Within CCSD(T)//ωB97X-D3(BJ), the gas-phase dissociative electron attachment e⁻ + TiF4(NCMe) → TiF3(NCMe)⁻ (rearranged) + F (NCMe: acetonitrile) (remark: not checked against measurements; some of this molecule's thresholds have a large triples correction) is found to have a 0 K thermochemical limit for the reaction of 3.35 eV.